* adsorbed SiH<sub>3</sub>CH<sub>2</sub>CHCH<sub>2</sub> on the Si-terminated (011) surface of MnP-type RhSi (axis convention b < a < c): r²SCAN+rVV10//rev-vdW-DF2 (remark: the same calculation in rev-vdW-DF2 missed its lab check on binding energies) free energy of adsorption with harmonic vibrational contributions at 200 °C and 10 Pa 0.23 eV, free energy of adsorption with harmonic vibrational contributions at 300 °C and 10 Pa 0.52 eV, free energy of adsorption with harmonic vibrational contributions at 400 °C and 10 Pa 0.81 eV
* Ir(111) with a quarter monolayer of O adsorbed at fcc hollows in a (2×2) pattern, F atom (in a molecule with no bond to the surface; bonded to Cl; F-Cl 1.69 Å) of intact adsorbed ClF3, adsorbed at an areal density of 0.98/nm²: r²SCAN on r²SCAN+rVV10 geometries (remark: partly dissociated, with a bond stretched by over 18%; at best metastable, as a reacted form is lower; a charge-transfer final state, so the main line may lie higher) final-state partial charge on F from Bader analysis, including the charge of the core hole 0.04 e, number of electrons gained by the adsorbate on core-hole formation from Bader analysis, which overestimates the charge transfer 0.97
* polar orthorhombic HfO<sub>2</sub> (space group 29) with a cation-site Ce fraction of 6.25%, (111) epitaxial film, -3% biaxial strain, alloy modeled by one Hf<sub>30</sub>Ce<sub>2</sub>O<sub>64</sub> SQS: r2SCAN (remark: not checked against measurements) one third of the trace of the static dielectric tensor at fixed strain 21.8, static dielectric constant normal to the film at fixed strain 24.0, ε<sub>∞</sub> (mean) 4.87, κ along the long axis a (static, fixed strain) 19.0, ε<sub>22</sub>(0), electronic plus ionic, at fixed strain 23.0, static dielectric constant along the polar c axis at fixed strain 23.4
* gas-phase reaction GeH2Et2 → GeH2Et + Et: a collision-limit estimate on ωB97M(2)//PBE0-D3(BJ) (remark: not checked against measurements) log10 of the upper limit to the high-pressure-limit rate constant (s⁻¹) at 200 °C -15.1, log10 of the upper limit to the high-pressure-limit rate constant (s⁻¹) at 300 °C -8.9, log10 of the upper limit to the high-pressure-limit rate constant (s⁻¹) at 400 °C -4.6
* first intermediate in the aqueous cleavage of the Si-Si bond of SiH2F-SiH3 (a cluster model of silicon) by HF2⁻, 3 further explicit waters, etchant at 1 mol/L, associative path; at this point: adduct: ωB97M-V/SMD//B3LYP-D4 bond order (Wiberg) of the Si–Si linkage to the departing fragment 0.95, central Si atomic charge (IAO) 0.94 e, IAO-derived partial atomic charge on the Si being displaced 0.31 e
* bare monoclinic WO3(001), ordered monolayer of the carboxylic acid C7H6O2 (R-COOH → RCOO* + H*, R = phenyl, H* on a surface anion), 1.84 molecules per nm², 1 per cell: r²SCAN+rVV10 on rev-vdW-DF2 geometries (remark: not checked against measurements; protons moved, so the layer isn't quite the equation's product) SAM formation energy per molecule vs the unfunctionalized surface and gas-phase precursor (negative if exothermic) -1.53 eV
* Zr<sub>2</sub>Si in I4/mcm, tetragonal, native silicon interstitial, lowest-energy non-dumbbell interstitial found, in an open site: RPBE + dilute-defect thermodynamics (remark: not checked against measurements) effective formation energy at 300 °C in the stoichiometric crystal 3.73 eV, apparent activation energy of defect formation at 300 °C for a 0.2 at.% Si excess 2.19 eV, apparent activation energy of defect formation at 300 °C for a 0.2 at.% Zr excess 5.85 eV
* bare (001) surface of C54-TiSi<sub>2</sub>, Zr atom (bonded to 4 Cl, and to 2 Si and 2 Ti of the surface) of intact adsorbed ZrCl4, adsorbed at an areal density of 0.64/nm²: r²SCAN ΔSCF on r²SCAN+rVV10 geometries (remark: not checked against measurements; the thin slab distorts; the surface is metastable, as it has a lower form; partly dissociated, with a bond stretched by over 18%; less sure for a transition metal in a compound) Zr 3d5/2 CLS relative to Zr coordinated to 4 Cl in an isolated ZrCl<sub>4</sub> molecule, with the pre-adsorption surface work function added -5.86 eV, Zr 3d5/2 binding-energy shift excluding final-state relaxation, with the pre-adsorption surface work function added (reference: Zr bonded to 4 Cl in gas-phase ZrCl<sub>4</sub>) -2.53 eV, final-state (FS) term of the Zr 3d5/2 CLS (ref. Zr bound to 4 Cl in ZrCl<sub>4</sub> gas, adsorbate-free surface WF added) -3.33 eV
* Si nitride Si-N scission by HF (Si(OH)F<sub>2</sub>-NHSiH<sub>3</sub> cluster, aqueous phase), microsolvated by 3 extra waters, 1 mol/L etchant, associative route: r²SCAN-D4/SMD//B3LYP-D4 (remark: this method missed its lab check; ωB97M-V's Si-N barriers are far below those from measured etch rates) ΔG‡(25 °C, largest rise from reactants or any earlier minimum) 27.8 kJ/mol, log10 of the per-bond transition state theory rate in s⁻¹ at 25 °C in 1 M etchant 7.9
* AlNi in Pm-3m, cubic, iron substitutional on aluminum: r²SCAN + defect scattering theory (remark: not checked against measurements; the functionals differ widely) residual resistivity per atomic percent in the dilute limit 4.41 μΩ cm per at.%
* a free-standing (11-20) film of 5 cation layers cut from wurtzite (P63mc) AlN, bare: one-shot HSE06 on r²SCAN+rVV10 orbitals and geometries (remark: not checked against measurements; the k-mesh can miss a band edge) average ionization potential of the two surfaces 6.45 eV, electron affinity averaged over both surfaces 2.48 eV, calculated bandgap energy (counting any surface states) 3.96 eV
* a-InGaO (In:Ga = 3:1), In atom (bonded to 5 O; 3.85 Å from the defect) at an O vacancy (charge +2; the missing O was bonded to 2 In and 1 Ga; nearest metals In at 2.1 Å, Ga at 2.4 Å, In at 2.8 Å, In at 3.1 Å and In at 3.5 Å): r2SCAN (remark: such values missed their lab check, which had only other elements; a learned potential made the glass; includes a lasting rearrangement of the glass) indium-115 quadrupolar coupling C_Q 234 MHz, quadrupolar asymmetry parameter η<sub>Q</sub> 0.31
* single cesium adatom on suspended monolayer MoTe<sub>2</sub> (1H polytype) without defects, initial adsorption site, periodic layer of 63 atoms per supercell: r²SCAN+rVV10 (remark: the spin state depends on the k-mesh) top filled electronic level, measured from the vacuum level on the side where the atom sits -2.77 eV, LUMO energy relative to the vacuum level on the atom's side -2.64 eV
* H-terminated Co(0001) with one H atom in every fcc hollow, aniline adsorbed, simulation cell cross-section 0.84 nm²: r²SCAN+rVV10 (remark: not checked against measurements) E<sub>ads</sub> of the molecule (negative = bound) -0.71 eV
* aqueous [NiF<sub>2</sub>(H<sub>2</sub>O)<sub>4</sub>]⁺/[NiF<sub>2</sub>(H<sub>2</sub>O)<sub>4</sub>] redox couple: ωB97M-V/C-PCM//B3LYP-D4 with no outer waters and a literature proton hydration energy (remark: the same calculation in ωB97M-V/SMD missed its lab check) standard electrode potential relative to the standard hydrogen electrode (SHE) 2.66 V
* wurtzite Al0.83Sc0.17N with Gd on 2.08% of the cation sites, stress-free, one quasi-random Al39Sc8GdN48 cell, uniform polarization reversal through the layered hexagonal structure: r²SCAN+rVV10 ½ΔP on switching, c-axis component 122.8 μC cm⁻², mean anion displacement between the two polarization states, relative to the cations 1.142 Å, path-averaged effective charge of an anion -2.98 e